Computed values

- Mo (110), bare, reaction HfCpCl3 → C5H4Cl3Hf* + H* (by C-H scission; HfCpCl3 = trichloro(cyclopentadienyl)hafnium), surface cell area 1.12 nm², p = 10 Pa: transition-state theory on rev-vdW-DF2//r2SCAN+rVV10 (remark: this method missed its lab check on sticking probabilities; a lower path may exist; assumes that the H is carried off; other bonds change too; the adsorbed molecule has a nearly broken bond; with estimated vibrations) log10 of the net rate per site in s⁻¹, ignoring competing reactions (150 °C) 4.1, log10 of the net rate per site in s⁻¹, ignoring competing reactions (250 °C) 4.1, log10 of the net rate per site in s⁻¹, ignoring competing reactions (350 °C) 4.1, log10 of the net rate per site in s⁻¹, ignoring competing reactions (450 °C) 4.0
- clean TiN(100), reaction MoO2Br2 → MoO2Br* + Br*, surface cell area 1.16 nm², p = 10 Pa: transition-state theory on optB88-vdW//r2SCAN+rVV10 (remark: r2SCAN+rVV10 missed its lab check on sticking probabilities; the product can fall back, so it assumes a further step that takes 1 s) log10 of the net rate per site in s⁻¹, ignoring competing reactions (150 °C) -5.7, log10 of the net rate per site in s⁻¹, ignoring competing reactions (250 °C) -4.5, log10 of the net rate per site in s⁻¹, ignoring competing reactions (350 °C) -3.7, log10 of the net rate per site in s⁻¹, ignoring competing reactions (450 °C) -3.1
- OH-terminated amorphous Al$_{2}$O$_{3}$ (7.2 OH nm⁻²), reaction C3H9Si* + H2 → C3H10Si + H* at a full inhibitor layer of hexamethyldisilazane (bound by SiMe3(NHSiMe3) + H* → SiC3H9* + SiC3H11N; 2.7 per nm²), surface cell area 1.11 nm², p = 10 Pa: transition-state theory on rev-vdW-DF2//r2SCAN+rVV10 (remark: r2SCAN+rVV10 missed its lab check on layers' densities and losses; one patch of a glass that a learned potential made; the slab has a lower form; with estimated vibrations) log10 of the net rate per site in s⁻¹, ignoring competing reactions (150 °C) -24.4, log10 of the net rate per site in s⁻¹, ignoring competing reactions (250 °C) -19.2, log10 of the net rate per site in s⁻¹, ignoring competing reactions (350 °C) -15.8, log10 of the net rate per site in s⁻¹, ignoring competing reactions (450 °C) -13.2
- W (110), bare, reaction SiMe2(C2H4CF3)(NMe2) → C7H15F3NSi* + H* (by C-H scission; SiMe2(C2H4CF3)(NMe2) = (dimethylamino)dimethyl(3,3,3-trifluoropropyl)silane), surface cell area 1.13 nm², p = 10 Pa: transition-state theory on r2SCAN+rVV10 (remark: this method missed its lab check on sticking probabilities; assumes that the H is carried off) log10 of the net rate per site in s⁻¹, ignoring competing reactions (150 °C) 4.3, log10 of the net rate per site in s⁻¹, ignoring competing reactions (250 °C) 4.2, log10 of the net rate per site in s⁻¹, ignoring competing reactions (350 °C) 4.2, log10 of the net rate per site in s⁻¹, ignoring competing reactions (450 °C) 4.1
- β-Si$_{3}$N$_{4}$(0001) with mixed OH/NH termination (6.0 and 6.0 groups per nm², respectively), reaction N-H* + RuO4 → N-RuO3(OH)*, surface cell area 1.50 nm², p = 10 Pa: transition-state theory on rev-vdW-DF2//r2SCAN+rVV10 (remark: this method missed its lab check on sticking probabilities; a lower path may exist; the product can fall back, so it assumes a further step that takes 1 s; the slab has a lower form; with estimated vibrations) log10 of the net rate per site in s⁻¹, ignoring competing reactions (150 °C) -29.9, log10 of the net rate per site in s⁻¹, ignoring competing reactions (250 °C) -26.5, log10 of the net rate per site in s⁻¹, ignoring competing reactions (350 °C) -24.2, log10 of the net rate per site in s⁻¹, ignoring competing reactions (450 °C) -22.5
- bare Ru(0001), reaction HfCp(NMe2)3 → Hf(C5H5)(NMe2)2* + NMe2* (HfCp(NMe2)3 = (cyclopentadienyl)tris(dimethylamido)hafnium) at a full inhibitor layer of trimethoxy(propyl)silane (bound by Si(nPr)(OMe)3 → SiC6H15O3* + ½ H2; 1.9 per nm²), 1.57 nm² cell, gas at 10 Pa: transition-state theory on r2SCAN+rVV10 (remark: not checked against measurements; a product has no bond to the surface, and might desorb; the inhibitors move aside, over an unknown barrier; the product can fall back, so it assumes a further step that takes 1 s; with estimated vibrations) log10 of the net rate per site in s⁻¹, ignoring competing reactions (150 °C) -33.8, log10 of the net rate per site in s⁻¹, ignoring competing reactions (250 °C) -31.3, log10 of the net rate per site in s⁻¹, ignoring competing reactions (350 °C) -29.5
- OH-terminated amorphous HfO$_{2}$ (6.7 OH nm⁻²), reaction HfCpCl3 → Hf(C5H5)Cl2* + Cl* (HfCpCl3 = trichloro(cyclopentadienyl)hafnium), surface cell area 1.19 nm², p = 10 Pa: transition-state theory on HSE06-D3(BJ)//r2SCAN+rVV10 (remark: r2SCAN+rVV10 missed its lab check on sticking probabilities; one patch of a glass that a learned potential made; the product can fall back, so it assumes a further step that takes 1 s) log10 of the net rate per site in s⁻¹, ignoring competing reactions (150 °C) -2.7, log10 of the net rate per site in s⁻¹, ignoring competing reactions (250 °C) -2.3, log10 of the net rate per site in s⁻¹, ignoring competing reactions (350 °C) -2.0, log10 of the net rate per site in s⁻¹, ignoring competing reactions (450 °C) -1.7
- dehydrated amorphous SiO$_{2}$ with 1.4 free OH groups per nm² and strained, exposed Si atoms, reaction HfCl4 → HfCl3* + Cl* at a full inhibitor layer of aniline (bound by aniline → C6H6N* + H*; 1.4 per nm²), surface cell area 1.45 nm², p = 10 Pa: transition-state theory on ωB97M-V//r2SCAN+rVV10 (remark: not checked against measurements; an unconfirmed saddle; one patch of a glass that a learned potential made; the product can fall back, so it assumes a further step that takes 1 s; the slab has a lower form; with estimated vibrations) log10 of the net rate per site in s⁻¹, ignoring competing reactions (150 °C) -8.6, log10 of the net rate per site in s⁻¹, ignoring competing reactions (250 °C) -7.5, log10 of the net rate per site in s⁻¹, ignoring competing reactions (350 °C) -8.3
- OH-terminated amorphous Ta$_{2}$O$_{5}$ (4.7 OH nm⁻²), reaction O-H* + Hf(NMe2)4 → O-Hf(NMe2)3* + HNMe2 (Hf(NMe2)4 = tetrakis(dimethylamido)hafnium) at a full inhibitor layer of bis(dimethylamino)dimethylsilane (bound by SiMe2(NMe2)2 + H* → SiC4H12N* + C2H7N; 3.1 per nm²), less one molecule per cell,, surface cell area 1.27 nm², p = 10 Pa: transition-state theory on r2SCAN+rVV10 (remark: not checked against measurements; from a constrained structure, not a true saddle; one patch of a glass that a learned potential made; the slab has a lower form; with estimated vibrations) log10 of the net rate per site in s⁻¹, ignoring competing reactions (150 °C) -0.9, log10 of the net rate per site in s⁻¹, ignoring competing reactions (250 °C) -2.0, log10 of the net rate per site in s⁻¹, ignoring competing reactions (350 °C) -2.8
- Si(100)-(2×1), with one H on each dimer atom, reaction Si-H* + SiH3Cl → Si-SiH2Cl* + H2, 1.18 nm² cell, gas at 10 Pa: transition-state theory on HSE06-D3(BJ)//r2SCAN+rVV10 (remark: r2SCAN+rVV10 missed its lab check on sticking probabilities; with estimated vibrations) log10 of the net rate per site in s⁻¹, ignoring competing reactions (150 °C) -18.0, log10 of the net rate per site in s⁻¹, ignoring competing reactions (250 °C) -14.2, log10 of the net rate per site in s⁻¹, ignoring competing reactions (350 °C) -11.6, log10 of the net rate per site in s⁻¹, ignoring competing reactions (450 °C) -9.8
- amorphous TiO2 with 4.1 OH per nm², reaction Mo(MeCp)(CO)2(NO) → Mo(MeCp)(CO)(NO)* + CO (Mo(MeCp)(CO)2(NO) = dicarbonyl(methylcyclopentadienyl)(nitrosyl)molybdenum), 1.46 nm² cell, gas at 10 Pa: transition-state theory on optB88-vdW//r2SCAN+rVV10 (remark: r2SCAN+rVV10 missed its lab check on sticking probabilities; one patch of a glass that a learned potential made; with estimated vibrations) log10 of the net rate per site in s⁻¹, ignoring competing reactions (150 °C) -6.8, log10 of the net rate per site in s⁻¹, ignoring competing reactions (250 °C) -5.9, log10 of the net rate per site in s⁻¹, ignoring competing reactions (350 °C) -5.3, log10 of the net rate per site in s⁻¹, ignoring competing reactions (450 °C) -4.8
- Si$_{0.5}$Ge$_{0.5}$(100)-(2×1) slab with one H adsorbed on each atom of the surface dimers, reaction aniline → NHPh* + H* (by N-H scission, opening one of the surface's Si-Ge bonds), surface cell area 1.22 nm², p = 10 Pa: transition-state theory on r2SCAN+rVV10 (remark: this method missed its lab check on sticking probabilities; one random arrangement of the alloy; the product can fall back, so it assumes a further step that takes 1 s) log10 of the net rate per site in s⁻¹, ignoring competing reactions (150 °C) -8.0, log10 of the net rate per site in s⁻¹, ignoring competing reactions (250 °C) -8.4, log10 of the net rate per site in s⁻¹, ignoring competing reactions (350 °C) -9.2, log10 of the net rate per site in s⁻¹, ignoring competing reactions (450 °C) -9.8
- clean CoSi$_{2}$(111) terminated by a Si-Co-Si trilayer, reaction SiMe3(NMe2) → SiMe3* + NMe2* (SiMe3(NMe2) = (dimethylamino)trimethylsilane), surface cell area 1.10 nm², p = 10 Pa: transition-state theory on r2SCAN+rVV10 (remark: this method missed its lab check on sticking probabilities; the product can fall back, so it assumes a further step that takes 1 s; with estimated vibrations) log10 of the net rate per site in s⁻¹, ignoring competing reactions (150 °C) -4.7, log10 of the net rate per site in s⁻¹, ignoring competing reactions (250 °C) -6.5, log10 of the net rate per site in s⁻¹, ignoring competing reactions (350 °C) -7.7, log10 of the net rate per site in s⁻¹, ignoring competing reactions (450 °C) -8.5
- hydroxylated monoclinic ZrO2(-111), with 4.5 bridging OH per nm², reaction O-H* + Ru(EtCp)2 → O-Ru(EtCp)* + EtCpH (Ru(EtCp)2 = bis(ethylcyclopentadienyl)ruthenium) at a full inhibitor layer of ethanol (bound by EtOH + OH* → C2H5O* + H2O; 4.5 per nm²), less one molecule per cell,, 1.33 nm² cell, gas at 10 Pa: transition-state theory on HSE06-D3(BJ)//r2SCAN+rVV10 (remark: not checked against measurements; with estimated vibrations) log10 of the net rate per site in s⁻¹, ignoring competing reactions (150 °C) -19.8, log10 of the net rate per site in s⁻¹, ignoring competing reactions (250 °C) -16.4, log10 of the net rate per site in s⁻¹, ignoring competing reactions (350 °C) -14.0
- Cu$_{2}$O(100) slab with 5.6 bridge-bonded OH per nm² (native Cu oxide model), reaction O-H* + Ru(EtCp)2 → O-Ru(EtCp)* + EtCpH (Ru(EtCp)2 = bis(ethylcyclopentadienyl)ruthenium), surface cell area 1.43 nm², p = 10 Pa: transition-state theory on rev-vdW-DF2//r2SCAN+rVV10 (remark: this method missed its lab check on sticking probabilities; with estimated vibrations) log10 of the net rate per site in s⁻¹, ignoring competing reactions (150 °C) -16.7, log10 of the net rate per site in s⁻¹, ignoring competing reactions (250 °C) -13.3, log10 of the net rate per site in s⁻¹, ignoring competing reactions (350 °C) -11.1, log10 of the net rate per site in s⁻¹, ignoring competing reactions (450 °C) -9.5
- H-terminated Ge(100)-(2×1), one H per surface dimer atom, reaction Ge-H* + SiH3Cl → Ge-SiH3* + HCl, surface cell area 1.28 nm², p = 10 Pa: transition-state theory on ωB97M-V//r2SCAN+rVV10 (remark: r2SCAN+rVV10 missed its lab check on sticking probabilities; with estimated vibrations) log10 of the net rate per site in s⁻¹, ignoring competing reactions (150 °C) -17.2, log10 of the net rate per site in s⁻¹, ignoring competing reactions (250 °C) -13.6, log10 of the net rate per site in s⁻¹, ignoring competing reactions (350 °C) -11.1, log10 of the net rate per site in s⁻¹, ignoring competing reactions (450 °C) -9.2
- amorphous MoO3 with 4.1 OH per nm² (a model of molybdenum's native oxide), reaction EtOH → OEt* + H* (by O-H scission; EtOH = ethanol), 1.46 nm² cell, gas at 10 Pa: transition-state theory on ωB97M-V//r2SCAN+rVV10 (remark: r2SCAN+rVV10 missed its lab check on sticking probabilities; a lower path may exist; one patch of a glass that a learned potential made; the product can fall back, so it assumes a further step that takes 1 s; with estimated vibrations) log10 of the net rate per site in s⁻¹, ignoring competing reactions (150 °C) -4.6, log10 of the net rate per site in s⁻¹, ignoring competing reactions (250 °C) -6.3, log10 of the net rate per site in s⁻¹, ignoring competing reactions (350 °C) -7.5, log10 of the net rate per site in s⁻¹, ignoring competing reactions (450 °C) -8.3
- native oxide of tungsten, modeled as amorphous WO$_{3}$ with 4.1 OH per nm², reaction Ru(acac)2(CO)2 → Ru(acac)(CO)2* + acac* (Ru(acac)2(CO)2 = bis(acetylacetonato)dicarbonylruthenium), surface cell area 1.46 nm², p = 10 Pa: transition-state theory on optB88-vdW//r2SCAN+rVV10 (remark: r2SCAN+rVV10 missed its lab check on sticking probabilities; one patch of a glass that a learned potential made; the product can fall back, so it assumes a further step that takes 1 s; with estimated vibrations) log10 of the net rate per site in s⁻¹, ignoring competing reactions (150 °C) -14.6, log10 of the net rate per site in s⁻¹, ignoring competing reactions (250 °C) -13.5, log10 of the net rate per site in s⁻¹, ignoring competing reactions (350 °C) -13.9, log10 of the net rate per site in s⁻¹, ignoring competing reactions (450 °C) -14.2
- Cu (111), bare, reaction tBuCOOH → C5H9O2* + H* (by C-H scission; tBuCOOH = pivalic acid), surface cell area 0.88 nm², p = 10 Pa: transition-state theory on r2SCAN+rVV10 (remark: this method missed its lab check on sticking probabilities; assumes that the H is carried off; with estimated vibrations) log10 of the net rate per site in s⁻¹, ignoring competing reactions (150 °C) -7.4, log10 of the net rate per site in s⁻¹, ignoring competing reactions (250 °C) -6.0, log10 of the net rate per site in s⁻¹, ignoring competing reactions (350 °C) -5.0, log10 of the net rate per site in s⁻¹, ignoring competing reactions (450 °C) -4.2
- bare Co(0001), reaction Ru(EtCp)2 → C14H17Ru* + H* (by C-H scission; Ru(EtCp)2 = bis(ethylcyclopentadienyl)ruthenium) at a full inhibitor layer of 3-hexyne (bound by hexyne → C6H9* + ½ H2; 3.4 per nm²), less one molecule per cell,, 1.47 nm² cell, gas at 10 Pa: transition-state theory on r2SCAN+rVV10 (remark: not checked against measurements; assumes that the H is carried off; with estimated vibrations) log10 of the net rate per site in s⁻¹, ignoring competing reactions (150 °C) -3.0, log10 of the net rate per site in s⁻¹, ignoring competing reactions (250 °C) -2.7, log10 of the net rate per site in s⁻¹, ignoring competing reactions (350 °C) -2.4